Simulation summary

Task: estimate the PET-OMAD-S (machine-learned potential) result for TlRhS2 [R3m, No. 160].
Answer: single-crystal elastic constant C44 18.51 GPa, ν (Hill average) 0.342, polycrystalline P-wave velocity 3.574 km/s, transverse elastic wave velocity in the polycrystal 1.754 km/s and Debye temperature from elastic constants 217.2 K

Q: What does MACE-MPA-0 (machine-learned potential) give for Al3S2 [R-3m, No. 166]?
A: The single-crystal elastic constant C44 is 24.24 GPa and the ν (Hill average) is 0.195.

Task: estimate the MACE-MPA-0 (machine-learned potential) result for Ni5PbGe [P4/mmm, No. 123] (in the unit cell of Pt5PbGe).
Answer: single-crystal elastic constant C44 6.71 GPa, ν (Hill average) 0.346, polycrystalline P-wave velocity 2.422 km/s, transverse elastic wave velocity in the polycrystal 1.175 km/s and Debye temperature from elastic constants 152.2 K

Q: What does MACE-MPA-0+D3(BJ) (machine-learned potential) give for Ca3Mg2Cu2P4 [P-3m1, No. 164]?
A: The single-crystal elastic constant C44 is 54.47 GPa, the ν (Hill average) is 0.225, the polycrystalline P-wave velocity is 6.572 km/s, the transverse elastic wave velocity in the polycrystal is 3.915 km/s and the Debye temperature from elastic constants is 485.0 K.

Measurements on Fe (Im-3m) find a Poisson's ratio of 0.286 (300 K), a longitudinal speed of sound of 5950 m/s (polycrystal, electrolytic) and a transverse speed of sound of 3224 m/s, or 3.224 km/s (293 K). Measurements on Fe (α, Im-3m) find a Debye temperature of 470 K (bulk).
Task: estimate the MEAM (force field) result for hcp Fe [P63/mmc, No. 194].
Answer: single-crystal elastic constant C44 44.25 GPa, ν (Hill average) 0.377, polycrystalline P-wave velocity 5.474 km/s, transverse elastic wave velocity in the polycrystal 2.436 km/s and Debye temperature from elastic constants 359.9 K

Q: What does MACE-MPA-0 (machine-learned potential) give for NiAgPd2Sn2 [P3m1, No. 156]?
A: The single-crystal elastic constant C44 is 17.99 GPa, the ν (Hill average) is 0.389, the polycrystalline P-wave velocity is 3.675 km/s, the transverse elastic wave velocity in the polycrystal is 1.568 km/s and the Debye temperature from elastic constants is 205.1 K.

Q: What does GFN1-xTB (tight binding) give for InBi4Se7 [P-3m1, No. 164]?
A: The single-crystal elastic constant C44 is 18.27 GPa and the ν (Hill average) is 0.343.

Q: What does PET-MAD-S 1.6 (machine-learned potential) give for Zr4ZnCd [P4/nmm, No. 129]?
A: The single-crystal elastic constant C44 is 58.57 GPa, the ν (Hill average) is 0.353, the polycrystalline P-wave velocity is 4.056 km/s, the transverse elastic wave velocity in the polycrystal is 1.935 km/s and the Debye temperature from elastic constants is 234.0 K.